r2SCAN predicts that NaSr3CdAsS3 [R3m] has a ρ of 3.98 g/cm3, a decomposition energy (negative if stable) of 42 meV per atom and a cohesive energy (E_coh) of 3.91 eV/atom.

r2SCAN gives ZrWTeO8 [C2] a ρ of 6.08 g/cm3, a decomposition energy (negative if stable) of 39 meV per atom and a cohesive energy (E_coh) of 5.70 eV/atom.

r²SCAN+rVV10 gives NaLiNdCuOSeS [Pmmn] a ρ of 4.93 g/cm3.

r²SCAN+rVV10 gives SrRhZn [P4/nmm] a ρ of 6.49 g/cm3, a decomposition energy (negative if stable) of 76 meV per atom, a cohesive energy (E_coh) of 3.47 eV/atom and a DOS at the Fermi level of 0.51 per eV per atom.

r2SCAN predicts that Sr2BiNiO6 [P21/c] has a ρ of 6.98 g/cm3, a decomposition energy (negative if stable) of 77 meV per atom and a cohesive energy (E_coh) of 4.65 eV/atom.

r2SCAN gives Sc6CrO12 [R-3] a ρ of 4.10 g/cm3, a decomposition energy (negative if stable) of 89 meV per atom and a cohesive energy (E_coh) of 6.58 eV/atom.

r²SCAN+rVV10 gives CdBe4Te5 [Imm2] a ρ of 5.34 g/cm3, a decomposition energy (negative if stable) of 29 meV per atom and a cohesive energy (E_coh) of 3.38 eV/atom.

PBEsol predicts that BaSr2Sc6Zr6Sb6S3 [Immm] has a ρ of 5.75 g/cm3, a decomposition energy (negative if stable) of 40 meV per atom and a DOS at the Fermi level of 0.67 per eV per atom.

r2SCAN gives Tl2UO4 [Cmce] a ρ of 8.88 g/cm3, a decomposition energy (negative if stable) of 5 meV per atom and a cohesive energy (E_coh) of 5.27 eV/atom.

r²SCAN+rVV10 gives Na7Cu2Ag2TlAs4 [Cm] a ρ of 4.81 g/cm3, a decomposition energy (negative if stable) of 34 meV per atom and a cohesive energy (E_coh) of 2.70 eV/atom.

r²SCAN+rVV10 gives AgMg3Pd(PO4)3 [C2/c] a ρ of 4.29 g/cm3, a decomposition energy (negative if stable) of 4 meV per atom and a cohesive energy (E_coh) of 5.30 eV/atom.

r²SCAN+D4 gives BiAs [R3] a ρ of 7.78 g/cm3 and a DOS at the Fermi level of 0.13 per eV per atom.

r2SCAN gives Sr2ZnGe3(PO4)6 [P1] a ρ of 3.86 g/cm3, a decomposition energy (negative if stable) of 37 meV per atom and a cohesive energy (E_coh) of 5.30 eV/atom.

r2SCAN predicts that NaVO3 [Pbcn] has a ρ of 2.90 g/cm3, a decomposition energy (negative if stable) of -45 meV per atom and a cohesive energy (E_coh) of 5.36 eV/atom. As measured, NaVO3 (β, metamunirite, Pnma) has a density of 2.92 g/cm³ (calculated from unit cell, X-ray).

PBEsol gives GeSiB5 [C2] a ρ of 3.44 g/cm3 and a decomposition energy (negative if stable) of 48 meV per atom.

r²SCAN+rVV10 gives Ni2Pd3Te5Se5 [Pca21] a ρ of 7.73 g/cm3, a decomposition energy (negative if stable) of 71 meV per atom, a cohesive energy (E_coh) of 3.55 eV/atom and a DOS at the Fermi level of 0.50 per eV per atom.